DFT results

gas-phase ion-pair formation e⁻ + TaCl3(NEtMe) → TaCl3⁻ + NEtMe⁺ (rearranged) + e⁻ by B2GP-PLYP-D3(BJ)//ωB97X-D3(BJ) (remark: not checked against measurements; a ground state's spin is unsure) => thermochemical threshold at 0 K 7.93 eV
hexagonal La2O3, antimony substituting for lanthanum, lowest-energy structure taken separately for each charge by HSE06 hybrid DFT (remark: not checked against measurements) => Ω_rel at q = 0 -0.5 Å3, dE_f/dε for biaxial strain in the (001) plane, tension positive, q = 0 33 meV/%, strain derivative of the defect formation energy under uniaxial tension along [100], charge state 0 6 meV/%